Calculated properties

According to GGA-PBEsol, the (010) surface of orthorhombic Sc7Rh2Se2 (Imm2, orthorhombic) (film 21.0 angstroms in thickness) has a work function of 3.88 eV.
According to PBEsol+SOC, a slab cut parallel to the (0001) plane of Pt2Cu (t ≈ 13 Å, outermost Pt atoms replaced with Pd) has a work function of 5.32 eV.
At the HSE06 level, the (10-10) surface of hexagonal Y3CoAl3Sn2 (P-62m, hexagonal) (film 12.4 angstroms in thickness) shows a work function of 3.48 eV.
According to r²SCAN, the (110) surface of Zr8N3O2 (C2/m) (5.5 Å film) has a work function of 3.19 eV.